DFT results

At the HISS level, a platinum dopant on a silver site (site 3 of 4) in Pd3Ag7 (P-1) (1 out of 21) shows a DOS within ~0.4 eV of E_F of 0.202 states/eV per atom.